Relaxed structures from a DFT study of these cases:
- Si on Ga's site with added H near the interface of amorphous SiO2 on β-Ga2O3(-201)
- Si on Ga's site near the interface of amorphous SiO2 on β-Ga2O3(-201)

They can include metastable forms and reference structures, such as a clean host or a free molecule. Learned potentials proposed many of the starting structures, and made any amorphous part.

A periodic cell (Ga59HO156Si34, charge +2), relaxed in r2SCAN:
250
Lattice="10.5862 0 0 0.3246 10.5813 0 0 0 27.0751" pbc="T T T"
Ga 4.09 6.833 0.3
Ga 7.99 0.6 0.369
Ga 10.26 2.894 0.64
Ga 1.754 4.765 0.694
O 9.777 1.111 0.849
O 3.505 5.17 0.87
O 5.812 7.174 0.91
O 8.047 9.401 0.9
O 1.415 3.036 1.149
O 8.968 6.534 1.057
O 2.069 0.335 1.23
Ga 6.372 8.841 1.3
O 10.757 8.89 1.272
O 6.947 1.637 1.436
O 3.032 7.996 1.4
O 4.11 2.388 1.499
O 6.29 4.482 1.482
O 5.134 10.114 1.536
O 9.077 3.849 1.611
O 0.84 5.962 1.729
Ga 4.549 4.098 2.229
Ga 0.143 0.085 2.28
Ga 5.314 1.217 2.342
Ga 7.438 3.24 2.315
Ga 6.575 6.115 2.342
Ga 9.03 8.462 2.272
Ga 2.467 2.099 2.421
Ga 1.474 7.547 2.433
Ga 3.515 9.612 2.41
Ga 9.692 5.459 2.539
O 7.19 8.006 2.983
O 0.78 1.52 3.344
O 1.698 9.314 3.341
O 9.518 10.056 3.279
O 2.976 3.678 3.44
O 5.074 5.684 3.416
O 10.034 7.288 3.429
O 3.477 0.745 3.474
O 5.78 2.879 3.475
O 7.953 5.323 3.466
O 6.342 0.12 3.675
O 8.508 2.294 3.708
O 4.508 8.557 3.709
O 10.694 4.397 3.792
O 2.294 6.558 3.84
Ga 8.023 0.605 4.171
Ga 10.217 2.687 4.208
Ga 1.832 4.827 4.245
Ga 6.179 9.05 4.249
Ga 4.031 6.882 4.271
Ga 1.54 9.412 5.22
Ga 3.405 0.936 5.305
Ga 5.59 3.076 5.271
Ga 7.775 5.211 5.294
Ga 9.938 7.306 5.284
O 5.073 1.419 5.919
O 7.263 3.562 5.926
O 9.445 5.656 5.949
O 1.007 7.783 5.915
O 3.195 9.852 5.891
O 0.055 0.021 6.045
O 6.579 6.404 6.036
O 8.729 8.504 6.003
O 7.878 0.703 6.076
O 2.256 2.138 6.114
O 10.079 2.807 6.109
O 4.442 4.248 6.116
O 1.671 4.92 6.135
O 3.849 7.035 6.135
O 6.009 9.162 6.093
Ga 9.389 10.026 7.019
Ga 6.09 0.353 7.122
Ga 0.693 1.554 7.079
Ga 8.296 2.45 7.088
Ga 2.891 3.671 7.119
Ga 10.502 4.542 7.127
Ga 5.052 5.79 7.091
Ga 2.077 6.666 7.103
Ga 7.197 7.918 7.064
Ga 4.229 8.801 7.122
O 9.485 1.197 8.112
O 3.28 5.417 8.148
O 5.463 7.551 8.121
O 7.6 9.649 8.103
O 4.855 10.348 8.147
O 6.776 1.859 8.209
O 1.093 3.311 8.187
O 8.943 3.937 8.238
O 0.529 6.075 8.191
O 2.687 8.197 8.15
O 8.226 6.839 8.303
O 10.36 8.963 8.32
O 1.669 0.507 8.367
O 3.902 2.638 8.425
O 6.08 4.761 8.38
Ga 9.911 7.271 8.838
Ga 1.49 9.392 8.829
Ga 5.602 3.075 8.945
Ga 7.773 5.174 8.897
Ga 3.367 0.951 8.952
Ga 9.339 1.309 9.931
Ga 7.433 9.757 9.932
Ga 0.943 3.406 10.039
Ga 3.13 5.508 9.982
Ga 5.311 7.621 9.953
O 7.079 7.975 10.496
O 9.109 10.238 10.509
O 0.378 1.771 10.647
O 4.809 5.966 10.562
O 2.61 3.881 10.668
O 1.986 6.765 10.726
O 4.257 8.872 10.728
O 1.277 9.392 10.687
O 3.14 1.129 10.79
O 5.694 3.275 10.818
O 7.701 5.394 10.838
O 9.649 7.26 10.752
O 5.99 0.277 10.852
O 10.333 4.57 10.943
O 8.305 2.3 11.265
Si 7.98 7.03 11.629
Ga 10.195 9.143 11.637
Ga 0.501 6.154 11.675
Ga 2.673 8.367 11.654
Ga 1.472 0.683 11.907
Ga 6.421 1.824 11.886
Ga 5.76 4.934 11.857
Ga 4.635 10.471 11.916
Ga 3.527 2.807 12.033
Ga 8.76 4.111 11.956
O 8.514 8.506 12.472
O 6.48 6.638 12.602
O 10.359 0.123 12.675
O 2.928 9.97 12.664
O 4.781 1.602 12.751
O 0.642 7.84 12.816
Ga 9.15 1.419 12.937
O 4.221 4.429 12.878
O 8.877 6.073 12.899
O 3.575 7.246 12.939
O 1.929 2.279 12.958
O 1.403 5.14 13.01
O 7.001 3.815 13.156
O 7.487 0.768 13.31
O 5.659 9.419 13.253
O 9.68 3.125 13.353
Ga 7.43 9.587 13.458
Ga 3.069 5.657 13.633
Ga 5.23 7.686 13.571
Ga 0.85 3.522 13.759
Si 8.496 6.561 14.455
Si 0.623 7.872 14.457
O 7.532 7.951 14.732
Si 7.005 3.891 14.829
O 0.903 9.369 14.928
O 1.739 6.844 15.025
O 9.869 7.153 15.056
O 7.831 5.283 15.181
O 4.925 7.231 15.299
O 7.68 2.552 15.453
O 5.529 3.994 15.501
O 0.762 4.202 15.454
O 9.291 0.407 15.555
O 3.179 5.157 15.66
H 7.193 8.079 15.682
Si 1.54 5.497 15.969
Si 0.508 10.439 16.079
O 1.177 1.13 16.279
Si 8.13 1.272 16.341
O 3.25 2.786 16.399
Si 4.206 4.079 16.419
Si 4.851 8.012 16.68
O 6.888 0.321 16.799
O 3.922 9.352 16.752
O 6.433 8.47 16.987
Si 2.147 1.991 17.29
O 0.983 5.982 17.366
O 0.493 9.533 17.403
O 8.906 1.726 17.662
O 4.505 4.56 17.935
O 4.284 7.119 17.906
Si 6.798 9.777 17.935
O 8.075 4.138 18.138
O 3.088 1.034 18.164
Si 3.827 10.077 18.227
O 1.318 2.922 18.322
O 9.15 6.412 18.657
O 5.393 10.036 18.735
Si 8.429 2.722 18.832
Si 4.889 5.911 18.798
O 6.489 6.151 18.764
Si 10.769 6.27 18.759
Si 0.994 9.203 18.917
O 8.034 9.496 18.936
Si 7.904 5.456 19.075
O 2.595 9.417 19.062
O 0.745 7.662 19.3
O 7.052 2.174 19.495
Si 0.617 3.424 19.718
O 0.548 5.039 19.711
O 9.701 2.824 19.814
O 10.56 10.111 19.8
Si 9.011 9.788 20.231
O 4.303 5.942 20.296
O 7.894 4.96 20.606
O 8.073 0.439 21.044
Si 6.908 1.544 21.002
O 1.384 3.027 21.053
O 5.455 0.869 21.215
O 9.102 8.554 21.27
O 3.285 10.28 21.698
Si 4.375 5.599 21.913
O 7.301 2.724 22.025
Si 7.282 4.345 21.991
Si 4.12 0.803 22.14
O 5.72 4.726 22.107
O 3.539 2.292 22.168
Si 2.329 3.329 22.331
O 3.013 4.793 22.282
O 0.863 8.797 22.523
Si 9.802 8.661 22.746
Si 2.146 9.78 22.812
O 4.493 6.87 22.911
O 8.245 4.914 23.143
O 1.184 0.591 23.299
O 9.284 7.349 23.544
O 9.252 10.013 23.473
O 4.566 0.479 23.657
O 1.466 3.101 23.71
O 3.051 9.188 24.01
Si 8.245 6.216 24.11
O 6.704 6.618 24.243
Si 0.911 1.728 24.39
Si 5.196 7.165 24.381
Si 4.394 9.886 24.635
O 9.915 1.605 24.73
O 5.505 8.743 24.673
Si 8.986 0.244 24.874
O 8.711 5.799 25.586
O 4.254 6.649 25.577
O 7.67 0.721 25.655
O 1.646 1.436 25.823
O 9.924 9.693 25.889
O 4.07 10.488 26.108
O 0.231 7.223 26.318
O 1.801 9.374 26.341
Si 2.25 0.176 26.664
O 10.697 4.63 26.723
Si 0.365 8.78 26.688
Si 9.771 6.039 26.754

A periodic cell (Ga59HO156Si34, charge +2), relaxed in r2SCAN:
250
Lattice="10.5862 0 0 0.3246 10.5813 0 0 0 27.0751" pbc="T T T"
Ga 4.094 6.829 0.289
Ga 7.995 0.6 0.357
Ga 10.266 2.894 0.622
Ga 1.758 4.766 0.68
O 9.779 1.114 0.841
O 3.508 5.17 0.869
O 5.815 7.174 0.897
O 8.052 9.402 0.893
O 8.972 6.537 1.05
O 1.418 3.04 1.144
O 2.067 0.337 1.221
Ga 6.376 8.841 1.279
O 10.762 8.889 1.264
O 6.953 1.639 1.424
O 3.036 7.997 1.385
O 4.114 2.389 1.485
O 6.295 4.486 1.467
O 5.14 10.114 1.52
O 9.084 3.852 1.592
O 0.846 5.964 1.716
Ga 4.555 4.099 2.216
Ga 0.149 0.087 2.267
Ga 5.319 1.219 2.324
Ga 7.445 3.244 2.297
Ga 6.582 6.117 2.328
Ga 9.035 8.462 2.26
Ga 2.472 2.101 2.408
Ga 1.478 7.55 2.418
Ga 3.519 9.613 2.39
Ga 9.699 5.459 2.525
O 7.194 8.007 2.97
O 0.787 1.519 3.335
O 1.707 9.316 3.33
O 9.524 10.058 3.267
O 2.985 3.675 3.433
O 5.083 5.686 3.406
O 10.043 7.29 3.415
O 3.483 0.746 3.457
O 5.786 2.884 3.458
O 7.96 5.324 3.452
O 6.345 0.127 3.662
O 8.515 2.301 3.692
O 4.511 8.562 3.695
O 10.7 4.399 3.777
O 2.301 6.561 3.825
Ga 8.028 0.612 4.15
Ga 10.225 2.688 4.192
Ga 1.839 4.829 4.226
Ga 6.183 9.054 4.227
Ga 4.038 6.885 4.255
Ga 1.56 9.416 5.207
Ga 3.412 0.944 5.284
Ga 5.595 3.09 5.25
Ga 7.784 5.212 5.279
Ga 9.951 7.31 5.267
O 5.078 1.433 5.903
O 7.268 3.564 5.915
O 9.453 5.662 5.933
O 1.018 7.791 5.902
O 3.211 9.862 5.887
O 0.072 0.029 6.025
O 6.586 6.408 6.017
O 8.743 8.512 5.981
O 7.888 0.713 6.057
O 2.265 2.143 6.097
O 10.088 2.81 6.092
O 4.449 4.259 6.098
O 1.677 4.928 6.116
O 3.858 7.046 6.12
O 6.019 9.173 6.074
Ga 7.21 7.919 7.033
Ga 9.414 10.031 6.992
Ga 6.101 0.367 7.085
Ga 0.704 1.559 7.064
Ga 8.309 2.454 7.073
Ga 2.898 3.678 7.097
Ga 10.513 4.549 7.106
Ga 5.057 5.802 7.077
Ga 2.086 6.677 7.085
Ga 4.243 8.81 7.116
O 9.495 1.201 8.096
O 3.283 5.425 8.123
O 5.477 7.57 8.108
O 2.701 8.205 8.143
O 7.621 9.662 8.056
O 6.783 1.852 8.213
O 1.105 3.314 8.162
O 8.954 3.945 8.214
O 0.544 6.081 8.179
O 4.892 10.358 8.157
O 8.244 6.853 8.277
O 10.376 8.969 8.308
O 1.682 0.505 8.353
O 3.911 2.642 8.403
O 6.093 4.768 8.35
Ga 9.928 7.277 8.832
Ga 1.504 9.394 8.843
Ga 3.374 0.957 8.936
Ga 5.608 3.09 8.92
Ga 7.785 5.188 8.867
Ga 9.348 1.336 9.916
Ga 5.31 7.665 9.945
Ga 7.493 9.747 9.857
Ga 0.966 3.418 10.011
Ga 3.123 5.536 9.954
O 4.807 5.994 10.499
O 7.098 7.988 10.457
O 9.144 10.245 10.491
O 0.401 1.782 10.616
O 2.63 3.896 10.632
O 2.012 6.797 10.733
O 9.663 7.278 10.747
O 4.265 8.928 10.719
O 1.296 9.401 10.699
O 3.168 1.128 10.777
O 5.685 3.304 10.794
O 7.73 5.402 10.795
O 10.383 4.606 10.901
O 6.193 0.139 11.1
O 8.337 2.363 11.202
Si 7.981 7.033 11.615
Ga 0.531 6.177 11.677
Ga 2.721 8.37 11.689
Ga 10.209 9.139 11.651
Ga 5.718 4.983 11.818
Ga 1.458 0.692 11.882
Ga 8.811 4.146 11.884
Ga 6.448 2.019 12.006
Ga 3.511 2.846 12.022
Ga 4.577 10.495 11.979
O 6.467 6.633 12.513
O 8.478 8.526 12.469
O 10.353 0.146 12.664
O 4.767 1.632 12.728
O 2.89 9.992 12.686
O 0.619 7.84 12.827
Ga 7.276 9.865 12.759
Ga 9.183 1.471 12.932
O 1.92 2.298 12.928
O 4.212 4.464 12.857
O 8.865 6.054 12.874
O 3.68 7.28 12.948
O 1.446 5.164 12.998
O 6.947 3.733 13.139
O 7.498 0.921 13.293
O 9.695 3.18 13.312
O 5.62 9.447 13.292
Ga 0.867 3.556 13.743
Ga 3.099 5.727 13.662
Ga 5.376 7.689 13.688
Si 8.473 6.452 14.461
Si 0.571 7.863 14.472
O 7.342 7.631 14.699
Si 6.987 3.8 14.825
O 0.879 9.354 14.936
O 1.699 6.833 15.022
O 7.934 5.096 15.146
O 9.808 7.149 15.051
O 4.791 7.222 15.343
O 0.739 4.198 15.444
O 7.616 2.46 15.465
O 5.513 3.988 15.491
O 9.28 0.382 15.575
H 7.181 7.903 15.641
O 3.154 5.139 15.66
Si 1.519 5.486 15.972
Si 0.492 10.421 16.094
O 1.171 1.106 16.293
Si 8.102 1.205 16.366
O 3.239 2.767 16.395
Si 4.189 4.064 16.416
Si 4.792 8.004 16.725
O 3.869 9.348 16.803
O 6.862 0.284 16.862
O 6.373 8.437 17.02
Si 2.139 1.976 17.297
O 0.954 5.97 17.365
O 0.483 9.511 17.416
O 8.892 1.704 17.667
O 4.487 4.544 17.931
O 4.231 7.104 17.953
Si 6.755 9.729 17.966
O 8.075 4.124 18.145
O 3.076 1.039 18.195
O 1.306 2.924 18.313
Si 3.797 10.076 18.274
O 9.13 6.403 18.669
Si 8.426 2.705 18.833
Si 4.867 5.888 18.807
O 6.468 6.126 18.759
Si 10.749 6.26 18.765
O 5.36 10.012 18.782
Si 0.967 9.192 18.936
O 7.992 9.435 18.968
Si 7.885 5.441 19.079
O 2.559 9.433 19.112
O 0.732 7.646 19.31
O 7.049 2.17 19.505
Si 0.61 3.414 19.716
O 0.532 5.029 19.716
O 9.698 2.806 19.818
O 10.517 10.091 19.808
Si 8.974 9.755 20.245
O 4.299 5.899 20.312
O 7.868 4.95 20.613
Si 6.896 1.536 21.005
O 1.394 3.02 21.044
O 8.035 0.407 21.056
O 5.429 0.891 21.206
O 9.088 8.525 21.288
O 3.273 10.287 21.706
Si 4.369 5.58 21.93
O 7.302 2.709 22.035
Si 7.273 4.329 22
Si 4.111 0.804 22.148
O 5.709 4.703 22.141
O 3.522 2.287 22.219
Si 2.312 3.327 22.34
O 2.999 4.79 22.306
O 0.859 8.79 22.528
Si 9.8 8.645 22.753
Si 2.139 9.775 22.817
O 4.494 6.864 22.913
O 8.243 4.903 23.146
O 1.171 0.58 23.315
O 9.246 10 23.473
O 4.588 0.452 23.649
O 9.292 7.336 23.563
O 1.427 3.104 23.706
O 3.051 9.181 24.008
Si 8.244 6.204 24.112
O 6.706 6.617 24.244
Si 0.888 1.73 24.388
Si 5.194 7.152 24.383
Si 4.393 9.878 24.635
O 9.892 1.603 24.728
O 5.494 8.726 24.707
Si 8.971 0.238 24.868
O 7.653 0.71 25.648
O 8.704 5.784 25.59
O 4.25 6.619 25.572
O 1.623 1.447 25.826
O 9.915 9.697 25.892
O 4.059 10.505 26.097
O 0.228 7.224 26.307
O 1.796 9.379 26.33
Si 2.239 0.184 26.652
O 10.705 4.631 26.71
Si 9.773 6.037 26.745
Si 0.362 8.78 26.678

A periodic cell (Ga59HO156Si34, charge +2), relaxed in HSE06:
250
Lattice="10.5862 0 0 0.3246 10.5813 0 0 0 27.0751" pbc="T T T"
Ga 7.992 0.608 0.349
Ga 4.097 6.835 0.289
Ga 10.257 2.91 0.637
Ga 1.748 4.777 0.683
O 9.768 1.133 0.842
O 3.498 5.181 0.861
O 5.809 7.186 0.914
O 8.044 9.417 0.9
O 8.97 6.546 1.05
O 1.414 3.049 1.132
O 2.064 0.337 1.213
Ga 6.374 8.85 1.289
O 10.756 8.899 1.267
O 6.947 1.647 1.416
O 3.037 8.004 1.388
O 4.108 2.399 1.493
O 6.285 4.496 1.479
O 5.139 10.121 1.535
O 9.075 3.864 1.604
O 0.839 5.976 1.719
Ga 4.545 4.109 2.213
Ga 0.14 0.1 2.263
Ga 5.315 1.23 2.318
Ga 7.434 3.248 2.288
Ga 6.568 6.126 2.338
Ga 9.028 8.481 2.269
Ga 2.464 2.114 2.405
Ga 1.48 7.561 2.413
Ga 3.512 9.625 2.391
Ga 9.688 5.477 2.527
O 7.185 8.029 2.974
O 0.772 1.538 3.318
O 1.699 9.324 3.33
O 9.516 10.076 3.264
O 2.968 3.694 3.418
O 5.067 5.7 3.404
O 10.027 7.304 3.417
O 3.463 0.757 3.458
O 5.779 2.892 3.458
O 7.951 5.352 3.457
O 6.339 0.142 3.663
O 8.507 2.31 3.689
O 4.502 8.573 3.698
O 10.692 4.411 3.775
O 2.294 6.57 3.824
Ga 8.02 0.625 4.149
Ga 10.214 2.702 4.186
Ga 1.829 4.843 4.222
Ga 6.169 9.075 4.225
Ga 4.028 6.899 4.254
Ga 1.559 9.417 5.207
Ga 3.41 0.945 5.285
Ga 5.596 3.089 5.25
Ga 7.782 5.218 5.281
Ga 9.947 7.315 5.267
O 5.076 1.433 5.896
O 7.268 3.568 5.905
O 9.451 5.667 5.927
O 1.015 7.793 5.895
O 3.209 9.864 5.882
O 0.075 0.026 6.032
O 6.588 6.406 6.032
O 8.746 8.512 5.993
O 7.89 0.715 6.055
O 2.269 2.141 6.107
O 10.089 2.811 6.086
O 4.453 4.255 6.107
O 1.677 4.93 6.113
O 3.858 7.046 6.12
O 6.02 9.175 6.072
Ga 7.206 7.925 7.033
Ga 9.412 10.035 6.989
Ga 6.096 0.372 7.087
Ga 0.702 1.562 7.059
Ga 8.306 2.459 7.069
Ga 2.897 3.682 7.095
Ga 10.51 4.554 7.103
Ga 5.055 5.804 7.074
Ga 2.082 6.68 7.083
Ga 4.239 8.815 7.117
O 9.489 1.209 8.094
O 3.277 5.429 8.124
O 5.471 7.577 8.108
O 2.691 8.213 8.131
O 7.612 9.67 8.059
O 4.879 10.368 8.144
O 6.774 1.864 8.194
O 1.099 3.321 8.16
O 8.947 3.957 8.197
O 0.535 6.091 8.166
O 8.242 6.859 8.278
O 10.371 8.973 8.309
O 1.674 0.508 8.354
O 3.909 2.647 8.408
O 6.091 4.772 8.352
Ga 9.923 7.282 8.83
Ga 1.498 9.397 8.84
Ga 3.366 0.963 8.931
Ga 5.607 3.095 8.916
Ga 7.782 5.195 8.859
Ga 9.358 1.325 9.911
Ga 5.317 7.656 9.945
Ga 7.502 9.736 9.859
Ga 0.971 3.414 10.006
Ga 3.129 5.53 9.954
O 4.809 5.989 10.499
O 7.102 7.98 10.454
O 9.149 10.242 10.489
O 0.404 1.781 10.611
O 2.633 3.891 10.628
O 2.023 6.787 10.743
O 9.665 7.273 10.746
O 4.274 8.915 10.721
O 1.295 9.383 10.696
O 3.163 1.118 10.771
O 5.708 3.305 10.789
O 7.742 5.402 10.789
O 10.396 4.606 10.897
O 6.2 0.13 11.096
O 8.349 2.361 11.193
Si 7.984 7.027 11.614
Ga 0.535 6.178 11.675
Ga 2.73 8.365 11.684
Ga 10.212 9.135 11.652
Ga 5.717 4.977 11.818
Ga 1.461 0.69 11.882
Ga 8.822 4.146 11.862
Ga 6.447 2.019 12.007
Ga 3.503 2.841 12.025
Ga 4.577 10.488 11.971
O 6.468 6.628 12.507
O 8.473 8.523 12.458
O 10.352 0.151 12.65
O 4.764 1.626 12.706
Ga 7.275 9.864 12.749
O 2.891 9.987 12.672
O 4.206 4.458 12.846
O 0.607 7.833 12.831
Ga 9.181 1.477 12.901
O 1.915 2.297 12.923
O 8.858 6.049 12.867
O 1.445 5.162 12.997
O 3.681 7.273 12.955
O 6.934 3.718 13.141
O 7.504 0.919 13.272
O 9.695 3.181 13.291
O 5.624 9.44 13.279
Ga 0.861 3.556 13.737
Ga 3.097 5.718 13.656
Ga 5.376 7.687 13.688
Si 8.466 6.438 14.453
Si 0.558 7.852 14.474
O 7.343 7.618 14.697
Si 6.978 3.786 14.822
O 0.853 9.344 14.941
O 1.689 6.827 15.021
O 9.8 7.128 15.045
O 7.924 5.083 15.134
O 4.803 7.229 15.348
O 0.746 4.191 15.435
O 7.604 2.448 15.465
O 5.506 3.978 15.489
O 9.28 0.384 15.6
H 7.19 7.893 15.635
O 3.152 5.137 15.653
Si 1.516 5.48 15.964
Si 0.489 10.415 16.103
O 1.179 1.091 16.301
Si 8.098 1.206 16.378
O 3.234 2.775 16.41
Si 4.188 4.066 16.418
Si 4.809 8.002 16.732
O 3.881 9.338 16.808
O 6.866 0.282 16.878
O 6.387 8.437 17.022
Si 2.145 1.963 17.303
O 0.948 5.955 17.357
O 0.49 9.505 17.419
O 8.878 1.719 17.675
O 4.5 4.553 17.925
O 4.255 7.106 17.961
Si 6.76 9.724 17.975
O 3.095 1.028 18.185
O 8.064 4.126 18.166
O 1.312 2.894 18.328
Si 3.804 10.066 18.274
O 9.141 6.389 18.689
Si 8.42 2.709 18.849
Si 4.88 5.887 18.815
O 6.478 6.125 18.789
Si 10.759 6.248 18.762
O 5.363 9.999 18.786
Si 0.972 9.181 18.934
O 7.989 9.432 18.983
Si 7.892 5.438 19.103
O 2.561 9.434 19.11
O 0.748 7.634 19.298
O 7.054 2.169 19.53
Si 0.615 3.405 19.718
O 0.553 5.018 19.705
O 9.701 2.809 19.819
O 10.517 10.069 19.806
O 4.304 5.885 20.315
Si 8.977 9.747 20.252
O 7.88 4.942 20.632
Si 6.908 1.527 21.025
O 8.051 0.404 21.064
O 1.384 3.023 21.055
O 5.45 0.868 21.234
O 9.091 8.521 21.296
O 3.29 10.266 21.711
Si 4.378 5.567 21.93
Si 7.279 4.319 22.014
Si 4.115 0.795 22.15
O 7.307 2.701 22.053
O 5.718 4.695 22.142
O 3.523 2.276 22.177
Si 2.322 3.317 22.335
O 3.012 4.776 22.308
O 0.866 8.782 22.527
Si 9.809 8.634 22.756
Si 2.146 9.766 22.812
O 4.501 6.849 22.912
O 8.243 4.894 23.162
O 1.182 0.575 23.293
O 9.257 9.982 23.485
O 9.305 7.321 23.556
O 4.559 0.473 23.666
O 1.451 3.088 23.706
O 3.046 9.177 24.012
Si 8.251 6.203 24.113
O 6.718 6.629 24.237
Si 0.904 1.714 24.376
Si 5.205 7.156 24.373
Si 4.387 9.875 24.632
O 9.911 1.591 24.714
O 5.498 8.735 24.668
Si 8.981 0.237 24.865
O 7.667 0.724 25.639
O 8.702 5.793 25.594
O 4.274 6.638 25.573
O 1.64 1.425 25.808
O 9.912 9.709 25.907
O 4.061 10.474 26.105
O 10.804 7.233 26.312
O 1.789 9.372 26.333
Si 2.241 0.17 26.65
O 10.695 4.643 26.721
Si 0.354 8.785 26.686
Si 9.767 6.046 26.751
